{"formula": "In₆LaLi", "sg": "P4/mmm, tetragonal", "case": "neutral indium monovacancy (next to 8 In and 4 La), 32 atoms per supercell, pure elements as reference", "xc": "PBEsol", "formation enthalpy [eV]": 0.89}
{"formula": "C₄CaMg (010) surface", "sg": "Cm, monoclinic", "case": "thickness t = 3.7 Å", "xc": "HSE06@PBE", "ionization potential [eV]": 7.60}
{"formula": "Zn4SeS3", "sg": "P-43m", "xc": "PBEsol", "density [g/cm³]": 4.532, "nearest-neighbor distance averaged over all atoms [Å]": 2.341, "a [Å]": 5.429, "mean bond length at the S site for 4-fold coordination [Å]": 2.331}
{"formula": "ordered Ga₀.₈Al₀.₂P (010) surface", "sg": "Imm2, orthorhombic", "case": "thickness t = 9.7 Å", "xc": "PET-OMat-S (machine-learned potential)", "surface formation energy [J/m2]": 0.75}